DFT results

According to SCAN, intermetallic LuVIn (space group Fmm2, orthorhombic) (remark: doubtful: it includes the strain energy of another functional's geometry) has a ΔE<sub>f</sub> of -0.20 eV per atom.
According to PET-OMAD-S (machine-learned potential), the lithium copper iodide LiCuI<sub>2</sub> (space group Pmn2<sub>1</sub>, orthorhombic) has a ΔE<sub>f</sub> of -0.78 eV per atom.
At the r²SCAN level, Tl<sub>4</sub>Ga<sub>4</sub>SSe<sub>7</sub> (space group P3m1, trigonal) (remark: doubtful: it includes the strain energy of another functional's geometry) shows a ΔE<sub>f</sub> of -0.42 eV per atom.
At the SCAN level, TaPt3SSe7 (space group P3m1) (remark: doubtful: it includes the strain energy of another functional's geometry) shows a ΔE<sub>f</sub> of -0.60 eV per atom.
According to GGA-PBE, intermetallic PdNi<sub>2</sub>Sn<sub>2</sub> (space group Pmma, orthorhombic) has a ΔE<sub>f</sub> of -0.35 eV per atom.
At the GGA-PBE level, HfSnS4 (space group I41/a) shows a ΔE<sub>f</sub> of -0.82 eV per atom.
According to GGA-PBE, the magnesium indium hafnium oxide MgIn<sub>2</sub>HfO<sub>6</sub> (space group P-6m2, hexagonal) has a ΔE<sub>f</sub> of -2.18 eV per atom.
According to GGA-PBEsol, ordered Ge<sub>0.875</sub>Sn<sub>0.125</sub> (space group Pmn2<sub>1</sub>, orthorhombic) has a ΔE<sub>f</sub> of 0.05 eV per atom.